Task: estimate the DFT-r2SCAN result for ZnO (No. 108).
Answer: effective mass of electrons 0.24 m_0
Measurements on ZnO (hexagonal (C6v), P63mc) find an electron mass of 0.28 m_e (single crystal).

Q: What does r2SCAN+rVV10 give for ZnSr3N (No. 221)?
A: The bulk modulus K is 41 GPa.

Q: What does DFT-r2SCAN give for Y3As2S (No. 164)?
A: The bare Drude plasma energy is 4.38 eV, the lowest plasmon energy is 1.39 eV, the width Δ(ħω) of the transparency band above the plasmon is 0.29 eV, the solar absorptance at zero transmittance is 59 %, the T_lum (film thickness 10 nm) is 61 % and the spectral extent of optical hyperbolicity is 0.00 eV.

Q: What does DFT-r2SCAN give for Ag3LiCl6 (No. 65)?
A: The interband contribution to ε2 at 3 eV is 0.81 and the interband contribution to ε2 at 5 eV is 1.4.

Task: estimate the DFT-r2SCAN result for Hf3Ni7P4 (C2/m).
Answer: real part of the dielectric constant at a wavelength of 633 nm 5.9 and ε2 at 633 nm 20

Task: estimate the r2SCAN+rVV10 shifted to the HSE06 gap result for SrCs4H6 (No. 167).
Answer: refractive index n (λ → ∞) 1.71, electronic dielectric constant 2.92, real refractive index (589 nm) 1.76, birefringence in the long-wavelength limit 0.014, birefringence Δn at 589 nm 0.016 and Abbe value 18

Q: What does r2SCAN+rVV10 give for SrAu2Se2 (I41/amd)?
A: The band gap pressure coefficient is -90.4 meV/GPa, the theoretical slope of Eg versus the natural logarithm of volume is 3.40 eV, the theoretical direct-gap volume deformation potential aV is 1.26 eV and the bulk modulus of elasticity is 37.6 GPa.

Task: estimate the DFT-r2SCAN result for RuVTa3 (No. 12).
Answer: density of states at the Fermi energy 0.58 per eV per atom

Q: What does DFT-r2SCAN give for Ta2MoPt (P4/mmm)?
A: The nearest-neighbour bond length d(Ta–Mo) is 2.79 Å and the nearest-neighbour bond length d(Ta–Pt) is 2.79 Å.

Task: estimate the DFT-r2SCAN result for Zn2OF2 (No. 72).
Answer: band gap pressure coefficient -7.6 meV/GPa, theoretical slope of Eg versus the natural logarithm of volume 0.62 eV, theoretical direct-gap volume deformation potential aV 0.62 eV and bulk modulus of elasticity 82.1 GPa

Task: estimate the DFT-r2SCAN result for Ag5LaCa4 (No. 123).
Answer: L* 83, CIELAB a* -7, b* (CIELAB color) 12 and chroma in the CIE L*a*b* colour space 14

Q: What does DFT-r2SCAN give for Ir4MgCa2P3 (No. 115)?
A: The G is 63.8 GPa, the E is 169 GPa, the Poisson ratio is 0.32, the theoretical density is 9.72 g cm⁻³, the bulk modulus of elasticity is 159 GPa and the elastic anisotropy (universal index) is 0.23.

Q: What does DFT-r2SCAN give for PbCl2-type ThS2 (No. 62)?
A: The Th-site Vzz is -18.8 ×10²¹ V/m², the EFG asymmetry (Th) is 0.46, the absolute value of eQV_zz/h at the thorium nucleus is 1412 MHz and the highest NQR transition frequency for Th is 408 MHz.

Q: What does r2SCAN with spin–orbit coupling give for FePd2Au2 (I4/mmm)?
A: The magnetocrystalline anisotropy coefficient is -1.36 MJ/m³ and the magnetic anisotropy energy (MAE) is -0.66 meV per magnetic atom.

Task: estimate the DFT-r2SCAN result for Al6GaAg12 (No. 148).
Answer: L* 88, CIELAB a* 1, b* (CIELAB color) 3 and chroma in the CIE L*a*b* colour space 3

Task: estimate the DFT-r2SCAN result for Cd2B2O5 (P-1).
Answer: elastic stiffness C24 -4.2 GPa, elastic stiffness C25 6.7 GPa, elastic stiffness C26 -34.6 GPa, elastic stiffness C34 7.5 GPa, elastic stiffness C35 18.1 GPa and elastic stiffness C36 -5.1 GPa

Q: What does r2SCAN+rVV10 give for BiPb2KCl8 (No. 10)?
A: The effective mass of electrons is 0.69 m_0.

Q: What does r2SCAN+rVV10 give for C22H22I8N4S4 (No. 2)?
A: The theoretical spin-orbit-corrected direct band-gap energy is 1.50 eV.

Task: estimate the DFT-r2SCAN result for Y3Ni4 (Cmcm).
Answer: volume 18.1 Å^3/atom

Task: estimate the DFT-r2SCAN result for PdRhTa6 (No. 200).
Answer: volume 17.1 Å^3/atom

Task: estimate the DFT-r2SCAN result for Th3As2N2 (No. 12).
Answer: energy separation between the two highest valence bands 0.15 eV

Task: estimate the r2SCAN+U result for FeYBa2O5 (No. 36).
Answer: mean Bader atomic volume of barium 23.4 Å3, mean Bader atomic volume of yttrium 12.8 Å3, mean Bader atomic volume of iron 9.8 Å3 and mean Bader atomic volume of oxygen 16.0 Å3

Task: estimate the r2SCAN+rVV10 result for Rb2DyHoTe4 (P2/m).
Answer: density-of-states mass of conduction electrons 1.2 m_0, effective density of states for electrons at T = 300 K 3.5e+19 cm⁻³, energy offset of the second conduction band from the first 0.00 eV, mh* 0.51 m_0, hole density-of-states effective mass 1.0 m_0 and effective density of states for holes at T = 300 K 2.7e+19 cm⁻³

Task: estimate the DFT-r2SCAN result for BaB2TeO6 (No. 148).
Answer: formation energy relative to the convex hull 136 meV per atom, cohesive energy per atom 5.62 eV per atom, theoretical density 4.59 g cm⁻³ and formation energy E_f calculated with spin–orbit coupling (SOC) -2.236 eV per atom

Q: What does DFT-HSE06 give for InBa2O3Cl (No. 129)?
A: The theoretical minimum direct band gap is 4.10 eV and the theoretical energy gap including spin-orbit interaction is 3.40 eV.

Task: estimate the DFT-r2SCAN result for RuCs3F6 (No. 12).
Answer: site-resolved magnetic moment (Ru) 0.65 μB

Q: What does r2SCAN+U give for Fe2AcSr3O8 (No. 38)?
A: The m*h,b is 0.77 m_0, the a-axis hole mass mh,a is 0.95 m_0 and the c-axis hole effective mass is 2.9 m_0.

Task: estimate the r2SCAN+rVV10 result for C17H18N2O (No. 2).
Answer: C 2p PDOS per atom integrated over occupied states 2.8, carbon 2p band centre (filled states only, valence band top at zero) -5.01 eV, H 1s PDOS per atom integrated over occupied states 0.7, hydrogen 1s band centre (filled states only, valence band top at zero) -5.30 eV, O 2p PDOS per atom integrated over occupied states 4.6 and oxygen 2p band centre (filled states only, valence band top at zero) -3.86 eV

Q: What does DFT-r2SCAN give for MgRh2Al3 (Cmcm)?
A: The average partial charge on magnesium by Bader partitioning is 1.50 e, the average partial charge on rhodium by Bader partitioning is -3.29 e and the average partial charge on aluminum by Bader partitioning is 1.70 e.

Task: estimate the DFT-r2SCAN result for TiCuGa (Immm).
Answer: magnetic moment 0.00 μB/atom

Q: What does DFT-r2SCAN give for SnRhSr (No. 129)?
A: The volume is 25.9 Å^3/atom.

Q: What does DFT-HSE06 give for Cs3ScNp2S6 (C2/m)?
A: The theoretical minimum direct band gap is 1.67 eV.